[r2SCAN+U] lithium nickel oxide LiNiO₂ [C2/m, monoclinic]: density = 4.87 g/cm3, energy above the convex hull of competing phases = 21 meV/atom, density of states at the Fermi energy = 0.05 per eV per atom; vs experiment: LiNiO2 (layered, R-3m): density = 4.8 g/cm³ (theoretical (crystallographic) density)
[r2SCAN, with independent particles] Ba3Ir [Pnma], gap: HSE06: absorber thickness for OD = 3 at λ = 193 nm = 100 nm, n_film(193 nm) = 0.83, extinction coefficient κ of the film at a wavelength of 193 nm = 1.14
[r2SCANh] K₅Li₃Ti₈O₈(AsO₄)₈ [P1, triclinic]: ΔE_f = -2.4 eV/atom
[Boltzmann equation in r2SCAN+rVV10] CdZnSeS [R3m]: fraction of the phonon thermal conductivity carried by interband tunneling at room temperature (r2SCAN BTE) = 1.69 %, anisotropy factor κ_lat(max)/κ_lat(min) at room temperature from the BTE with the r2SCAN meta-GGA = 1.09, 300 K lattice thermal conductivity (LTC) in the lowest-κ direction from r2SCAN Boltzmann transport calculations = 5.13 W/m-K, average frequency-normalised phonon linewidth at room temperature (Boltzmann transport, r2SCAN) = 3.11 %, average lattice thermal conductivity at room temperature (r2SCAN+rVV10) = 5.28 W/m-K
[G₀W₀@r2SCAN] MgAl2O4 spinel [Fd-3m], start: r²SCAN: smallest direct quasiparticle gap from G0W0 on top of r2SCAN = 8.80 eV, minimum direct gap minus fundamental gap from G0W0 on top of r2SCAN = 0.00 eV
[r2SCAN meta-GGA] Sc₈C₃N [R-3m, rhombohedral]: bulk modulus = 94 GPa
[Meep, on r2SCAN] gadolinium rhenium carbide Gd₂ReC₂ [Pnma, orthorhombic]: wire-grid polarizer extinction ratio at 365 nm = 25.1 dB, wire-grid polarizer transmittance at 365 nm = 66 %
[r2SCAN meta-GGA] Hf-Zn-Ga compound HfZn₂Ga [P4/mmm, tetragonal]: bulk modulus = 118 GPa
[r2SCAN+rVV10, from the optical spectrum] Bi₃AsSe₂ [C2/c, monoclinic]: intraband plasma frequency = 5.91 eV
[r2SCAN+rVV10] Sc-In compound Sc₇In₃ [Immm, orthorhombic]: color coordinate difference a* − b* = -4.5
[r2SCAN meta-GGA] CaIrIn4 [Pmma], (012) surface: workfunction = 4.0 eV
[r2SCAN+U] Cs2V5O13 [I4mm]: density = 3.38 g/cm3, energy above the convex hull of competing phases = -2 meV/atom; vs experiment: density = 3.39 g/cm³ (tetragonal)
[GGA-PBEsol] Rb2W2O7 [P21/c], temperature: 300: PBEsol phonon thermal conductivity in the c direction at room temperature from the Boltzmann transport equation = 2.15 W/m-K
[r2SCAN meta-GGA] Sc-Ag compound Sc₃Ag₄ [I4/mmm, tetragonal]: density = 6.90 g/cm3, energy above the convex hull of competing phases = 28 meV/atom, energy of cohesion = 3.61 eV/atom, density of states at the Fermi energy = 0.43 per eV per atom
[strained cells' stresses (r2SCAN+rVV10)] AgCdAlTe3 [I-42d], temperature: 600, bands: hse06, carriers: electrons, doping: 19: AMSET input longitudinal modulus = 68 GPa
[r2SCAN meta-GGA] nickel palladium arsenide Ni₈Pd₃As₄ [Fm-3m, cubic]: width of the photon-energy range with indefinite permittivity = 0.00 eV, chroma √(a*² + b*²) = 7, color coordinate L* = 77, a* = 0.00, b* component in CIE L*a*b* color space = 7, minimum ħω_p over polarizations = 1.19 eV